| Crystal | Symmetry | Functional | Remark | Energy of mixing from Cs2SCl4Br2 and Cs2SI4Br2 in the I4/mmm structure [meV/atom] |
|---|---|---|---|---|
| Cs2SICl3Br2 | Fmm2 | HSE06 | doubtful: it includes the strain energy of another functional's geometry | 10.51 |